DFT results

Bi₄RbS₆ in No. 63
functional: r2SCAN+rVV10
band center ε_3p − EF of occupied S states: -3.62 eV

LaAsSe in I4/mmm
functional: r2SCAN+rVV10
band center ε_4p − EF of occupied As states: -2.20 eV
per-atom electron population of the occupied Se(4p) states: 4.6
band center ε_4p − EF of occupied Se states: -2.06 eV

Y6AsTe3Se2 in C2/m
functional: r2SCAN+rVV10
band center ε_5s − EF of occupied Te states: -12.64 eV
per-atom electron population of the occupied Te(5p) states: 4.6
band center ε_5p − EF of occupied Te states: -4.24 eV
per-atom electron population of the occupied Se(4p) states: 4.6
band center ε_4p − EF of occupied Se states: -5.32 eV

AgNb₃S₈V in No. 160
functional: r2SCAN+rVV10
band center ε_3p − EF of occupied S states: -3.47 eV

Ba2InSnTe5 in Cmc21
functional: r2SCAN+rVV10
band center ε_5s − EF of occupied Sn states: -6.35 eV
per-atom electron population of the occupied Sn(5p) states: 2.0
per-atom electron population of the occupied Te(5s) states: 1.8
band center ε_5s − EF of occupied Te states: -10.56 eV
per-atom electron population of the occupied Te(5p) states: 4.8
band center ε_5p − EF of occupied Te states: -1.93 eV

Li2PaTi2S6 in C2/m
functional: r2SCAN
band center ε_3p − EF of occupied S states: -3.83 eV

La8SiBi3Te4 in R-3m
functional: r2SCAN+rVV10
band center ε_6s − EF of occupied Bi states: -10.81 eV
per-atom electron population of the occupied Bi(6p) states: 3.7
band center ε_6p − EF of occupied Bi states: -2.25 eV
per-atom electron population of the occupied Te(5s) states: 1.6
band center ε_5s − EF of occupied Te states: -11.98 eV
per-atom electron population of the occupied Te(5p) states: 4.4

shandite-type In₂Ni₃S₂
functional: r2SCAN
band center ε_3p − EF of occupied S states: -4.81 eV